At the r2SCAN on HSE06 geometries level, Ca on Al's site next to Ti on Al's site in wurtzite AlN (P63mc) (charge -1, spin 1/2, about Cs symmetry) shows a total spin population on the Al atoms of 0.06 electrons, a total spin population on the Ca atoms of 0.00 electrons, a total spin population on the N atoms of 0.09 electrons and a total spin population on the Ti atoms of 0.85 electrons.